Relaxed structures from a DFT study of HCHO adsorbed on Ru(0001) precovered with 2.5 acac per nm²

They can include metastable forms and reference structures, such as a clean host or a free molecule. Learned potentials proposed many of the starting structures, and made any amorphous part.

A slab (C21H30O9Ru100), relaxed in rev-vdW-DF2 with the first 50 atoms held:
160
Lattice="13.5531 0 0 -6.7765 11.7373 0 0 0 25" pbc="T T F"
Ru 0 1.565 6
Ru 2.711 1.565 6
Ru 5.421 1.565 6
Ru 8.132 1.565 6
Ru 10.842 1.565 6
Ru -1.355 3.912 6
Ru 1.355 3.912 6
Ru 4.066 3.912 6
Ru 6.777 3.912 6
Ru 9.487 3.912 6
Ru -2.711 6.26 6
Ru 0 6.26 6
Ru 2.711 6.26 6
Ru 5.421 6.26 6
Ru 8.132 6.26 6
Ru -4.066 8.607 6
Ru -1.355 8.607 6
Ru 1.355 8.607 6
Ru 4.066 8.607 6
Ru 6.776 8.607 6
Ru -5.421 10.955 6
Ru -2.711 10.955 6
Ru 0 10.955 6
Ru 2.711 10.955 6
Ru 5.421 10.955 6
Ru 1.355 0.782 8.138
Ru 4.066 0.782 8.138
Ru 6.777 0.782 8.138
Ru 9.487 0.782 8.138
Ru 12.198 0.782 8.138
Ru 0 3.13 8.138
Ru 2.711 3.13 8.138
Ru 5.421 3.13 8.138
Ru 8.132 3.13 8.138
Ru 10.843 3.13 8.138
Ru -1.355 5.477 8.138
Ru 1.355 5.477 8.138
Ru 4.066 5.477 8.138
Ru 6.777 5.477 8.138
Ru 9.487 5.477 8.138
Ru -2.711 7.825 8.138
Ru 0 7.825 8.138
Ru 2.711 7.825 8.138
Ru 5.421 7.825 8.138
Ru 8.132 7.825 8.138
Ru -4.066 10.172 8.138
Ru -1.355 10.172 8.138
Ru 1.355 10.172 8.138
Ru 4.066 10.172 8.138
Ru 6.777 10.172 8.138
Ru 8.145 1.552 10.244
Ru 0.014 1.575 10.264
Ru 2.708 1.559 10.256
Ru 5.415 1.561 10.261
Ru 10.824 1.557 10.282
Ru -1.347 3.918 10.258
Ru 1.357 3.911 10.258
Ru 4.061 3.915 10.257
Ru 6.788 3.916 10.266
Ru 9.479 3.916 10.255
Ru -2.71 6.266 10.279
Ru 0.004 6.261 10.292
Ru 2.705 6.256 10.28
Ru 5.43 6.256 10.29
Ru 8.117 6.261 10.27
Ru -4.082 8.618 10.276
Ru -1.36 8.614 10.283
Ru 1.35 8.61 10.282
Ru 4.066 8.615 10.285
Ru 6.767 8.612 10.274
Ru 5.42 10.943 10.277
Ru -5.428 10.951 10.292
Ru -2.714 10.955 10.286
Ru -0.011 10.955 10.278
Ru 2.715 10.955 10.289
Ru 1.359 0.792 12.309
Ru 6.78 0.804 12.306
Ru 12.226 0.795 12.308
Ru 5.402 3.127 12.277
Ru 10.863 3.133 12.319
Ru 4.073 5.447 12.297
Ru -1.37 5.468 12.344
Ru 9.479 5.49 12.293
Ru 5.428 7.8 12.344
Ru 8.146 7.82 12.31
Ru -4.085 10.186 12.319
Ru 1.352 10.183 12.338
Ru 4.09 10.174 12.345
Ru 4.049 0.803 12.378
Ru 9.467 0.807 12.372
Ru -0.067 3.132 12.361
Ru 2.679 3.116 12.44
Ru 8.115 3.151 12.394
Ru 1.38 5.426 12.372
Ru 6.794 5.436 12.389
Ru -2.767 7.818 12.362
Ru -0.013 7.815 12.375
Ru 2.722 7.801 12.358
Ru -1.374 10.191 12.358
Ru 6.807 10.175 12.473
C -1.269 3.624 14.132
H 3.372 7.855 14.141
C 7.218 2.419 14.235
H 11.175 3.162 14.161
O -1.311 4.968 14.316
H -3.36 7.887 14.274
H 11.913 1.017 14.438
C 7.858 3.812 14.412
C 2.637 4.075 14.427
O 7.015 4.859 14.383
O 1.669 5.011 14.385
O -1.419 9.938 14.423
O 1.348 9.967 14.369
O 4.417 10.185 14.358
C 5.665 10.633 14.447
O 9.061 0.903 14.472
O 3.984 1.012 14.518
H 6.145 2.486 14.506
C 2.22 2.644 14.496
O 5.657 7.659 14.459
C -1.271 8.64 14.535
C 1.268 8.665 14.476
C 0.005 7.969 14.563
H 4.346 5.429 14.718
C 6.801 9.742 14.668
C 7.891 1.262 14.832
H 1.178 2.571 14.838
H 0.02 6.946 14.948
C 2.504 7.934 14.9
C 12.529 0.29 15.027
H -0.819 3.075 14.988
C -2.472 7.867 15.001
C 6.583 8.353 14.986
H 0.006 0.656 15.118
C 3.086 1.645 15.133
H 4.649 3.756 15.234
C 3.875 4.532 15.17
H 9.59 4.832 15.206
H -5.89 10.201 15.159
H -2.249 6.825 15.256
H 2.294 6.922 15.259
H 9.578 3.078 15.539
C 8.947 3.971 15.451
H 3.04 8.563 15.629
H -0.362 11.693 15.64
H 7.637 6.671 15.77
H -2.908 8.411 15.857
H 12.034 0.278 16.017
C 7.252 0.577 16.003
C 7.381 7.696 16.076
H 3.577 4.827 16.196
H 8.277 8.273 16.338
H 8.469 4.17 16.429
H 1.203 11.655 16.49
C 2.886 1.333 16.589
H 1.883 0.897 16.738
H 6.849 1.317 16.713
H 3.643 0.618 16.935
H 6.741 7.621 16.973
H 2.921 2.253 17.194

A slab (C21H30O9Ru100), relaxed in rev-vdW-DF2 with the first 50 atoms held:
160
Lattice="13.5531 0 0 -6.7765 11.7373 0 0 0 25" pbc="T T F"
Ru 0 1.565 6
Ru 2.711 1.565 6
Ru 5.421 1.565 6
Ru 8.132 1.565 6
Ru 10.842 1.565 6
Ru -1.355 3.912 6
Ru 1.355 3.912 6
Ru 4.066 3.912 6
Ru 6.777 3.912 6
Ru 9.487 3.912 6
Ru -2.711 6.26 6
Ru 0 6.26 6
Ru 2.711 6.26 6
Ru 5.421 6.26 6
Ru 8.132 6.26 6
Ru -4.066 8.607 6
Ru -1.355 8.607 6
Ru 1.355 8.607 6
Ru 4.066 8.607 6
Ru 6.776 8.607 6
Ru -5.421 10.955 6
Ru -2.711 10.955 6
Ru 0 10.955 6
Ru 2.711 10.955 6
Ru 5.421 10.955 6
Ru 1.355 0.782 8.138
Ru 4.066 0.782 8.138
Ru 6.777 0.782 8.138
Ru 9.487 0.782 8.138
Ru 12.198 0.782 8.138
Ru 0 3.13 8.138
Ru 2.711 3.13 8.138
Ru 5.421 3.13 8.138
Ru 8.132 3.13 8.138
Ru 10.843 3.13 8.138
Ru -1.355 5.477 8.138
Ru 1.355 5.477 8.138
Ru 4.066 5.477 8.138
Ru 6.777 5.477 8.138
Ru 9.487 5.477 8.138
Ru -2.711 7.825 8.138
Ru 0 7.825 8.138
Ru 2.711 7.825 8.138
Ru 5.421 7.825 8.138
Ru 8.132 7.825 8.138
Ru -4.066 10.172 8.138
Ru -1.355 10.172 8.138
Ru 1.355 10.172 8.138
Ru 4.066 10.172 8.138
Ru 6.777 10.172 8.138
Ru -1.364 3.911 10.25
Ru -0.003 1.564 10.274
Ru 2.706 1.556 10.276
Ru 5.422 1.561 10.285
Ru 8.12 1.563 10.283
Ru 10.852 1.568 10.278
Ru 1.347 3.9 10.257
Ru 4.069 3.921 10.275
Ru 6.78 3.913 10.276
Ru 9.488 3.9 10.292
Ru -2.71 6.249 10.26
Ru -0.006 6.245 10.287
Ru 5.42 6.25 10.278
Ru 2.721 6.277 10.257
Ru 8.14 6.25 10.277
Ru -4.074 8.602 10.257
Ru -1.34 8.607 10.264
Ru 1.358 8.611 10.256
Ru 4.065 8.599 10.271
Ru 6.782 8.59 10.269
Ru -2.705 10.947 10.27
Ru 2.7 10.935 10.283
Ru 5.426 10.935 10.257
Ru -5.425 10.956 10.267
Ru -0.01 10.964 10.307
Ru 12.171 0.687 12.322
Ru 9.492 0.78 12.318
Ru 2.701 3.127 12.275
Ru 8.13 3.146 12.349
Ru 10.883 3.116 12.319
Ru 5.402 3.165 12.338
Ru 1.406 5.447 12.296
Ru 6.735 5.499 12.317
Ru -2.687 7.819 12.305
Ru 0.022 7.811 12.328
Ru 5.435 7.796 12.311
Ru 6.78 10.128 12.336
Ru -4.029 10.161 12.315
Ru 1.322 0.801 12.367
Ru 4.036 0.784 12.369
Ru 6.764 0.793 12.396
Ru 0.006 3.083 12.423
Ru -1.325 5.448 12.372
Ru 4.022 5.485 12.354
Ru 9.502 5.477 12.355
Ru 8.137 7.805 12.434
Ru -1.42 10.143 12.367
Ru 1.325 10.143 12.377
Ru 4.079 10.188 12.35
Ru 2.719 7.854 12.452
H 3.314 0.85 14.137
O 2.636 5.55 14.083
O -2.938 9.815 14.086
O 4.87 11.172 14.093
H 10.023 1.118 14.277
C -0.989 2.736 14.342
H 0.582 7.064 14.267
C 1.526 7.699 14.278
C -3.092 8.429 14.325
C 6.054 10.433 14.313
O 0.989 1.27 14.376
C 0.542 2.538 14.425
O 5.259 3.017 14.404
O 8.069 3.044 14.42
O 9.404 5.709 14.375
C 2.734 6.885 14.395
C 5.393 1.718 14.498
O -1.309 5.104 14.473
C -4.536 8.077 14.485
O 1.219 10.028 14.501
C 6.681 1.062 14.588
C 7.94 1.754 14.571
C 8.587 6.725 14.616
H 12.084 1.804 14.674
H 5.83 9.488 14.842
H 6.806 11.039 14.849
C 4.187 0.926 14.899
C -1.552 3.939 14.931
H 6.691 0.054 15.007
C 9.175 1.024 15.021
H 6.816 5.518 14.975
H 8.396 8.837 14.981
C 1.345 8.918 15.079
H 2.358 3.417 15.216
H 4.702 6.638 15.171
H -2.369 11.642 15.227
H -1.164 8.346 15.262
H 2.238 11.71 15.258
C 1.283 3.371 15.447
C 7.363 6.371 15.418
C 3.784 7.178 15.434
C -2.184 7.981 15.448
H 0.909 4.399 15.504
H -2.162 6.888 15.524
H 6.695 7.232 15.537
H 4.007 8.253 15.498
H 3.635 1.489 15.67
H 9.59 1.56 15.89
H 10.101 3.925 15.874
C 11.163 3.856 16.173
H 1.164 2.879 16.431
H 7.7 6.037 16.417
H 3.45 6.817 16.425
H -2.538 8.415 16.404
C 1.254 8.878 16.576
H 11.338 2.925 16.728
H -2.18 4.726 16.813
H 0.937 7.889 16.932
H 0.558 9.65 16.933
H 2.245 9.092 17.011

A slab (C21H30O9Ru100), relaxed in rev-vdW-DF2 with the first 50 atoms held:
160
Lattice="13.5531 0 0 -6.7765 11.7373 0 0 0 25" pbc="T T F"
Ru 0 1.565 6
Ru 2.711 1.565 6
Ru 5.421 1.565 6
Ru 8.132 1.565 6
Ru 10.842 1.565 6
Ru -1.355 3.912 6
Ru 1.355 3.912 6
Ru 4.066 3.912 6
Ru 6.777 3.912 6
Ru 9.487 3.912 6
Ru -2.711 6.26 6
Ru 0 6.26 6
Ru 2.711 6.26 6
Ru 5.421 6.26 6
Ru 8.132 6.26 6
Ru -4.066 8.607 6
Ru -1.355 8.607 6
Ru 1.355 8.607 6
Ru 4.066 8.607 6
Ru 6.776 8.607 6
Ru -5.421 10.955 6
Ru -2.711 10.955 6
Ru 0 10.955 6
Ru 2.711 10.955 6
Ru 5.421 10.955 6
Ru 1.355 0.782 8.138
Ru 4.066 0.782 8.138
Ru 6.777 0.782 8.138
Ru 9.487 0.782 8.138
Ru 12.198 0.782 8.138
Ru 0 3.13 8.138
Ru 2.711 3.13 8.138
Ru 5.421 3.13 8.138
Ru 8.132 3.13 8.138
Ru 10.843 3.13 8.138
Ru -1.355 5.477 8.138
Ru 1.355 5.477 8.138
Ru 4.066 5.477 8.138
Ru 6.777 5.477 8.138
Ru 9.487 5.477 8.138
Ru -2.711 7.825 8.138
Ru 0 7.825 8.138
Ru 2.711 7.825 8.138
Ru 5.421 7.825 8.138
Ru 8.132 7.825 8.138
Ru -4.066 10.172 8.138
Ru -1.355 10.172 8.138
Ru 1.355 10.172 8.138
Ru 4.066 10.172 8.138
Ru 6.777 10.172 8.138
Ru 6.768 3.925 10.249
Ru 9.489 3.922 10.245
Ru 6.771 8.588 10.243
Ru 10.835 1.543 10.285
Ru -0.008 1.575 10.253
Ru 2.721 1.567 10.27
Ru 5.414 1.556 10.267
Ru 8.138 1.563 10.258
Ru -1.341 3.909 10.26
Ru 1.36 3.912 10.264
Ru 4.059 3.918 10.262
Ru -2.709 6.266 10.276
Ru 0.009 6.258 10.288
Ru 2.707 6.253 10.287
Ru 5.424 6.265 10.28
Ru 8.124 6.251 10.276
Ru -4.067 8.622 10.279
Ru -1.354 8.614 10.286
Ru 1.355 8.603 10.282
Ru 4.064 8.621 10.287
Ru 5.409 10.95 10.254
Ru -5.413 10.954 10.258
Ru -2.713 10.951 10.302
Ru -0.001 10.962 10.273
Ru 2.715 10.96 10.288
Ru 1.338 0.79 12.29
Ru 6.79 0.778 12.348
Ru 5.428 3.132 12.302
Ru 10.861 3.122 12.323
Ru 8.108 3.2 12.325
Ru -1.372 5.466 12.332
Ru 4.093 5.467 12.302
Ru 9.485 5.479 12.292
Ru 5.441 7.81 12.306
Ru 8.109 7.796 12.297
Ru 6.83 10.141 12.328
Ru 1.362 10.168 12.338
Ru 12.165 0.746 12.385
Ru 4.054 0.81 12.378
Ru 9.436 0.821 12.4
Ru -0.078 3.121 12.371
Ru 2.669 3.126 12.439
Ru 1.384 5.427 12.377
Ru 6.785 5.491 12.412
Ru -2.749 7.807 12.361
Ru 0 7.805 12.369
Ru 2.752 7.794 12.38
Ru -4.112 10.169 12.377
Ru -1.352 10.186 12.365
Ru 4.105 10.185 12.371
C 7.053 2.634 14.136
C -1.319 3.651 14.123
H 11.143 3.174 14.187
H -3.339 7.836 14.194
H 3.414 7.774 14.158
C 6.786 11.267 14.216
O 8.841 1.008 14.341
H 5.931 2.764 14.26
O -1.356 4.997 14.305
O 4.51 10.431 14.332
H 0.647 0.435 14.365
O 1.684 5.031 14.389
O 7.067 5.027 14.394
O -1.345 9.919 14.399
O 1.395 9.928 14.36
C 7.561 10.044 14.446
O -4.649 10.154 14.367
O 3.862 0.974 14.488
C 7.517 1.252 14.463
C 2.143 2.654 14.483
C 7.744 3.88 14.498
C 2.614 4.061 14.47
C -1.231 8.619 14.503
C 1.313 8.63 14.485
C 5.337 11.504 14.461
C 0.044 7.935 14.553
H 1.089 2.611 14.789
H 4.371 5.312 14.859
H 0.048 6.913 14.944
C -2.456 7.866 14.938
C 2.556 7.926 14.936
H -0.825 3.115 14.956
C 2.945 1.584 15.096
H 7.483 7.975 15.092
C 3.822 4.456 15.293
H 9.584 4.691 15.289
H -2.246 6.837 15.252
H 5.965 8.894 15.35
H 4.536 3.632 15.42
H 2.356 6.934 15.351
C 7.061 8.957 15.367
C 8.855 3.897 15.515
H 5.782 0.707 15.633
H 10.731 1.01 15.567
H 9.367 2.93 15.573
H 3.094 8.603 15.62
C 6.873 0.606 15.663
C 11.75 0.613 15.662
H -2.955 8.46 15.723
H 0.355 11.282 15.713
H 12.467 1.429 15.827
H 3.463 4.768 16.293
H 7.393 9.19 16.396
C 2.653 1.178 16.511
H 8.405 4.128 16.498
H 1.626 0.78 16.573
H 7.258 1.115 16.569
H 4.999 11.695 16.554
H 3.354 0.4 16.837
H 2.698 2.05 17.183

A slab (C21H30O9Ru100), relaxed in rev-vdW-DF2 with the first 50 atoms held:
160
Lattice="13.5531 0 0 -6.7765 11.7373 0 0 0 25" pbc="T T F"
Ru 0 1.565 6
Ru 2.711 1.565 6
Ru 5.421 1.565 6
Ru 8.132 1.565 6
Ru 10.842 1.565 6
Ru -1.355 3.912 6
Ru 1.355 3.912 6
Ru 4.066 3.912 6
Ru 6.777 3.912 6
Ru 9.487 3.912 6
Ru -2.711 6.26 6
Ru 0 6.26 6
Ru 2.711 6.26 6
Ru 5.421 6.26 6
Ru 8.132 6.26 6
Ru -4.066 8.607 6
Ru -1.355 8.607 6
Ru 1.355 8.607 6
Ru 4.066 8.607 6
Ru 6.776 8.607 6
Ru -5.421 10.955 6
Ru -2.711 10.955 6
Ru 0 10.955 6
Ru 2.711 10.955 6
Ru 5.421 10.955 6
Ru 1.355 0.782 8.138
Ru 4.066 0.782 8.138
Ru 6.777 0.782 8.138
Ru 9.487 0.782 8.138
Ru 12.198 0.782 8.138
Ru 0 3.13 8.138
Ru 2.711 3.13 8.138
Ru 5.421 3.13 8.138
Ru 8.132 3.13 8.138
Ru 10.843 3.13 8.138
Ru -1.355 5.477 8.138
Ru 1.355 5.477 8.138
Ru 4.066 5.477 8.138
Ru 6.777 5.477 8.138
Ru 9.487 5.477 8.138
Ru -2.711 7.825 8.138
Ru 0 7.825 8.138
Ru 2.711 7.825 8.138
Ru 5.421 7.825 8.138
Ru 8.132 7.825 8.138
Ru -4.066 10.172 8.138
Ru -1.355 10.172 8.138
Ru 1.355 10.172 8.138
Ru 4.066 10.172 8.138
Ru 6.777 10.172 8.138
Ru 4.068 3.905 10.244
Ru 2.689 6.258 10.235
Ru 5.432 6.279 10.25
Ru 0 1.559 10.285
Ru 2.704 1.577 10.298
Ru 5.417 1.566 10.265
Ru 8.127 1.565 10.282
Ru 10.849 1.557 10.282
Ru -1.359 3.903 10.276
Ru 1.36 3.91 10.272
Ru 6.785 3.916 10.267
Ru 9.489 3.913 10.27
Ru -2.716 6.26 10.287
Ru -0.003 6.266 10.288
Ru 8.14 6.26 10.302
Ru -4.076 8.612 10.29
Ru -1.361 8.608 10.284
Ru 1.353 8.599 10.261
Ru 4.058 8.602 10.274
Ru 6.783 8.613 10.283
Ru -5.417 10.964 10.284
Ru -2.725 10.953 10.269
Ru 0.009 10.96 10.258
Ru 2.717 10.963 10.275
Ru 5.427 10.961 10.279
Ru 1.359 0.805 12.321
Ru 4.076 0.791 12.312
Ru 6.756 0.789 12.326
Ru -0.007 3.107 12.313
Ru 8.153 3.117 12.309
Ru 10.858 3.126 12.308
Ru 5.481 3.172 12.329
Ru 4.071 5.507 12.286
Ru -2.711 7.835 12.337
Ru 0.014 7.846 12.35
Ru 5.394 7.807 12.306
Ru -1.341 10.207 12.299
Ru 1.382 10.153 12.333
Ru 4.077 10.166 12.332
Ru 6.806 10.18 12.343
Ru 9.464 0.799 12.355
Ru 2.717 3.14 12.446
Ru -1.342 5.439 12.365
Ru 6.729 5.428 12.363
Ru 9.485 5.436 12.406
Ru 1.373 5.451 12.355
Ru 2.727 7.846 12.377
Ru 8.105 7.808 12.37
Ru -4.049 10.203 12.373
Ru 12.217 0.807 12.465
O 5.454 0.042 13.966
O 5.748 4.377 14.105
H -0.659 5.599 14.144
C 1.68 8.741 14.109
H 1.5 9.939 14.169
C 4.435 4.895 14.296
O 0.545 8.044 14.307
H 6.992 9.698 14.265
O 1.52 5.184 14.389
C -2.808 6.35 14.429
O -2.734 7.659 14.381
O -3.8 10.284 14.44
O 4.259 10.315 14.368
C 5.284 11.152 14.422
O 9.507 1.044 14.473
C 3.471 3.773 14.476
O 7.948 7.533 14.501
C 2.067 3.982 14.586
C 9.456 5.671 14.599
C 11.878 0.842 14.678
C -1.562 5.629 14.863
H 2.462 8.629 14.888
C 6.575 10.54 14.907
H 3.864 2.87 14.965
H 0.198 2.991 14.966
C 10.579 1.318 15.084
H 9.536 4.701 15.099
C 8.339 6.473 15.065
H 5.067 6.811 15.095
H -6.184 11.272 15.091
H 12.712 1.297 15.215
H -1.746 4.611 15.219
C 5.407 0.152 15.284
C 4.373 5.991 15.34
H 1.638 2.018 15.42
H 6.339 2.061 15.427
C 1.215 3.033 15.393
H 3.352 6.393 15.388
H 7.45 0.701 15.587
H -1.067 6.247 15.634
C -3.365 10.373 15.621
H 6.346 9.976 15.832
C 6.444 1.052 15.87
H 7.094 5.1 16.092
C -2.289 11.207 16.054
H 4.637 5.585 16.338
C 7.649 6.028 16.32
H -4.988 9.133 16.304
C 10.461 2.113 16.358
H 9.543 2.716 16.354
H 1.132 3.425 16.425
H 11.342 2.752 16.517
H 6.936 6.786 16.664
C -4.049 9.544 16.686
H -3.386 8.703 16.95
H 6.361 1.118 16.963
H 8.382 5.801 17.109
H -2.164 11.295 17.134
H 10.411 1.413 17.211
H -4.227 10.13 17.6
